Ba6Sr6Pb4S3O (Fmm2) by SevenNet-0 (machine-learned potential) (remark: doubtful: the cell and its end members may not have kept one structure) -> formation energy referenced to the P-4m2 phases of Ba3Sr3Pb2O2 and Ba3Sr3Pb2S2 16.08 meV/atom
Ba6Sr6Pb4SO3 (Fmm2, #42) by SevenNet-0 (machine-learned potential) (remark: doubtful: the cell and its end members may not have kept one structure) -> formation energy referenced to the P-4m2 phases of Ba3Sr3Pb2O2 and Ba3Sr3Pb2S2 8.834 meV/atom